Computed values

gaseous bis(hexafluoroacetylacetonato)palladium (Pd(hfac)2), F atom (bonded to C; one of 12 alike), molecule in isolation | r2SCAN+rVV10 | r(F-C): 1.34 Å
methylated amorphous SiO2 (a model of SiOCH), with 2.8 Si-CH3 and 1.4 OH per nm², bis(ethylcyclopentadienyl)ruthenium adsorbed on a full inhibitor layer of 1,3-dimethylimidazol-2-ylidene (bound by IMe + H* → C5H9N2*; 0.7 per nm²), 1.45 nm² cell | r2SCAN+rVV10 (remark: one patch of a glass that a learned potential made; the slab may have a lower form) | shortest ruthenium–hydrogen distance, from the molecule to the surface: 2.53 Å | precursor Ru height above the top non-hydrogen atom of the undisturbed layer: 2.1 Å | net charge of the adsorbed molecule by Bader charge analysis: 0.04 e
tetragonal (P42/nmc) HfO2:Gd with Gd at a cation-site fraction of 6.25% and compensating V_O at an O-site fraction of 1.56%, in-plane lattice fixed to the polar phase's (111) plane at +1% biaxial strain, most stable orientation of this phase, one Hf30Gd2O63 special quasirandom structure | HSE06 on r2SCAN+rVV10 geometries (remark: not checked against measurements; the tetragonal cell is distorted, and is tetragonal only on average; 4f levels left out) | calculated band gap (counting any defect levels): 6.00 eV
isolated neutral B–La diatomic system, lowest electronic state found, unrestricted calculation | scalar-relativistic r2SCAN (remark: spin-contaminated, so the true ground state's may differ) | net number of unpaired spins at a separation of 0.2 Å: 0.00 | net number of unpaired spins at a separation of 0.5 Å: 0.00
TaHCp2 adsorbed on Si-terminated TaSi2(10-12) | rev-vdW-DF2 (remark: this method missed its lab check) | reaction energy of formation from solid tantalum, gaseous CH4 and gaseous H2: 9.33 eV
the first intermediate in the aqueous cleavage of the Si-O bond of Si(OH)3-OSiH3 (a cluster model of SiO2) by water, 4 further explicit waters, in pure water, associative path; at this point: adduct | ωB97M-V/SMD//B3LYP-D4 | Wiberg bond index of the Si–O bond to the leaving group: 0.55 | partial charge on the central Si from IAO population analysis: 1.86 e | IAO-derived partial atomic charge on the O being displaced: -1.04 e
wurtzite BeO (P63mc), H on O's site, charge +1, no free-carrier scattering, 1e20 defects/cm³, averaged over directions | PBEsol (partly with r2SCAN force constants) + T-matrix and Boltzmann transport (remark: the same calculation in r2SCAN missed its lab check on dopants that give free carriers; the defect's scattering is probably a little low) | reduction in lattice thermal conductivity at 300 K: 45 % | defect-induced thermal resistivity at 300 K: 2.2 m K/kW
gas-phase reaction AlH2F → AlH2 + F | a collision-limit estimate on r2SCAN-D4//PBE0-D3(BJ) (remark: not checked against measurements) | upper-limit estimate of log10(k∞ / s⁻¹) at T = 200 °C: -54.5 | upper-limit estimate of log10(k∞ / s⁻¹) at T = 300 °C: -42.0 | upper-limit estimate of log10(k∞ / s⁻¹) at T = 400 °C: -33.3